orthorhombic Al4CoCuNi2 in Pmmm
functional: GGA-PBEsol
Debye temperature Θ_D from the average sound velocity: 510.9 K

tetragonal Cl4Cu2Zn in P-42m
functional: LDA
Debye temperature Θ_D from the average sound velocity: 203.6 K

orthorhombic As3BGaIn in Imm2
functional: GGA-PBEsol
Debye temperature Θ_D from the average sound velocity: 327.2 K

MgScAgNi in F-43m
functional: GGA-PBEsol
Debye temperature Θ_D from the average sound velocity: 314.1 K

InB3P3Sb in R3m
functional: GGA-PBEsol
Debye temperature Θ_D from the average sound velocity: 429.0 K

CaBi2S2O2 in Cm
functional: GGA-PBEsol
Debye temperature Θ_D from the average sound velocity: 174.7 K

Ag2GaBS4 in I-4
functional: r²SCAN
Debye temperature Θ_D from the average sound velocity: 264.6 K

cubic CuMoTiZr in F-43m
functional: GGA-PBEsol
Debye temperature Θ_D from the average sound velocity: 359.6 K

orthorhombic FeV5 in Cmmm
functional: GGA-PBEsol
Debye temperature Θ_D from the average sound velocity: 414.6 K

tetragonal CuRuSnTi in I-4m2
functional: GGA-PBEsol
Debye temperature Θ_D from the average sound velocity: 254.0 K

orthorhombic Au2BiIn in Pmmn
functional: r²SCAN
Debye temperature Θ_D from the average sound velocity: 141.0 K

monoclinic Au2Cs2Te4Th in C2/m
functional: r²SCAN
Debye temperature Θ_D from the average sound velocity: 110.9 K

SnSi2 in I-4m2
functional: GGA-PBEsol
Debye temperature Θ_D from the average sound velocity: 376.0 K

orthorhombic BiNiSe in Pmn21
functional: GGA-PBEsol
Debye temperature Θ_D from the average sound velocity: 244.2 K

cubic Co2InMn in Fm-3m
functional: GGA-PBEsol
Debye temperature Θ_D from the average sound velocity: 393.6 K

monoclinic AlFO4SiSr in C2/c
functional: GGA-PBEsol
Debye temperature Θ_D from the average sound velocity: 570.2 K

monoclinic BaCa4O5 in C2/m
functional: GGA-PBEsol
Debye temperature Θ_D from the average sound velocity: 508.6 K

orthorhombic HfTiW6 in Cmmm
functional: GGA-PBEsol
Debye temperature Θ_D from the average sound velocity: 290.1 K

monoclinic AgMgScTe3 in Cm
functional: GGA-PBEsol
Debye temperature Θ_D from the average sound velocity: 130.1 K

orthorhombic C3NTi3V in Amm2
functional: GGA-PBEsol
Debye temperature Θ_D from the average sound velocity: 978.8 K

rhombohedral Ge2HgO6Zn in R3
functional: GGA-PBEsol
Debye temperature Θ_D from the average sound velocity: 523.4 K

rhombohedral Br2KLi4N in R-3m
functional: HSE
Debye temperature Θ_D from the average sound velocity: 309.5 K

monoclinic HgSnTe4Zn2 in C2/m
functional: HSE
Debye temperature Θ_D from the average sound velocity: 196.0 K

cubic AlFeNiTa in F-43m
functional: GGA-PBEsol
Debye temperature Θ_D from the average sound velocity: 362.4 K